Computed values

An O atom (bonded to 2 Si at 1.61 to 1.63 Å with an angle of 149°; 2.2 Å from the defect's centre; at the Si0.75Ge0.25/SiO2 interface at the channel's lower face) at a Si dangling bond (backed by two Ge and one O) with added Br (charge 0; 0.6 Å into the amorphous SiO2 from the Si0.75Ge0.25/SiO2 interface at the channel's lower face) in a stack of HfO<sub>2</sub>/SiO<sub>2</sub>/strained-Si<sub>0.75</sub>Ge<sub>0.25</sub>(001) stack (Si in-plane lattice parameter) was studied in HSE06 ΔSCF (remark: atoms' shifts narrowly missed their lab check; one small model of the interface; the alloy is an ordered stand-in), where its O 1s BE shift vs. the same atom without the defect equals 0.06 eV.

An O atom (bonded to 2 Si at 1.60 Å with an angle of 153°; 2.3 Å from the defect's centre; 1.9 Å into the amorphous SiO2 from the SiO2/HfO2 interface nearest the channel's lower face) at interstitial H (charge -1; 0.6 Å into the amorphous SiO2 from the SiO2/HfO2 interface nearest the channel's lower face) in a stack of HfO<sub>2</sub> on Si(110) with an interfacial SiO<sub>2</sub> layer was studied in PBEsol ΔSCF on HSE06 geometries (remark: atoms' shifts narrowly missed their lab check; one small model of the interface), where its O 1s BE shift vs. the same atom without the defect equals -0.67 eV, its ΔE<sub>B</sub>^initial(O 1s) vs. the same atom without the defect equals -0.75 eV and its final-state contribution to the O 1s core-level shift relative to the same atom without the defect equals 0.08 eV.

An O atom (bonded to H and O, and to Cu of the surface) of intact adsorbed HO2 on bare Cu(111) (coverage 1.14 per nm²) was studied in PBEsol ΔSCF on r²SCAN+rVV10 geometries (remark: not checked against measurements; at best metastable, as a reacted form is lower), where its O 1s BE shift from O with 2 bonded H neighbors in H<sub>2</sub>O vapor (WF of the adsorbate-free surface added) equals -3.02 eV.

Within r²SCAN ΔSCF, an O atom (neighbours Ga at 1.79 Å (which has 4 O), Ga at 1.97 Å (5 O), In at 2.11 Å (6 O)) in amorphous In-Ga-O with In:Ga = 1:2 (no defects, quench #7) (remark: not checked against measurements; a learned potential made the glass) is found to have a core-electron binding energy shift ΔCEBE of O 1s from the O mean in the defect-free film of -0.67 eV.

An O atom (neighbours Zn at 1.99 Å (which has 4 O), In at 2.08 Å (5 O), In at 2.14 Å (5 O); 2.47 Å from the defect) at an O vacancy holding one H (charge -1; as H on metal; the missing O was bonded to 2 In and 2 Zn; nearest metals In at 1.9 Å, Zn at 2.1 Å, Zn at 2.1 Å, In at 2.2 Å and Zn at 3.5 Å) in amorphous In-Zn-O with In:Zn = 1:2 was studied in r²SCAN ΔSCF (remark: not checked against measurements; a learned potential made the glass; it may ionize in a larger cell; metals trap two of the electrons, and in HSE06 such forms are almost never as stable as charge +1; without the cell's charged background, about 0.2 eV higher per unit of positive charge), where its core-electron binding energy shift ΔCEBE of O 1s from the O mean in the defect-free film equals -0.56 eV.

Within PBEsol ΔSCF on r²SCAN+rVV10 geometries, an O atom (bonded to H and C, and to In of the surface; donating an H bond to O) of intact adsorbed hexafluoroacetylacetone (enol) on adsorbate-free In<sub>2</sub>O<sub>3</sub>(111) in the bixbyite structure (0.56 nm⁻² coverage) (remark: not checked against measurements) is found to have an O 1s binding energy shift referenced to the O bonded to H and C in gas-phase Hhfac of -2.40 eV.

Within PBEsol ΔSCF on r²SCAN+rVV10 geometries, a surface O atom (bonded to O and 4 La; 2.2 Å below the adsorbate-free surface's top heavy atom) beside reacted ClF3 (split into ClF (on La) and 2 × F (on La)) on bare hexagonal La2O3(0001) (coverage 0.83 per nm²) (remark: its lab check passed, but had no case like this; the substrate's O line converged slowly; other products may be lower; a little less sure, as it converged slowly) is found to have a XPS chemical shift of O 1s from the substrate component of 2.92 eV.

Within r²SCAN ΔSCF on r²SCAN+rVV10 geometries, an O atom (in C5H8InO3; bonded to H and In, and to In of the surface; donating an H bond to O) of the adsorbed product of the step O-In(acac)2* + H2O → O-In(OH)(acac)* + Hacac (earlier: In(acac)3 binds at O-H and loses acac as Hacac) on amorphous InGaZnO<sub>4</sub> with a surface OH density of 6.9 nm⁻² (0.86 nm⁻² coverage) (remark: not checked against measurements; one small patch, and a learned potential made the glass; the surface is metastable, as it has a lower form; the product may have lower forms) is found to have an oxygen 1s core-electron binding energy shift (ΔCEBE) from O bonded to 2 H in gaseous H<sub>2</sub>O of -4.37 eV, an initial-state contribution to the oxygen 1s chemical shift from oxygen with 2 bonded hydrogen neighbours in H<sub>2</sub>O vapour of -0.95 eV and a final-state term of ΔBE(O 1s) vs. gas-phase H<sub>2</sub>O (reference O bonded to 2 H) of -3.42 eV.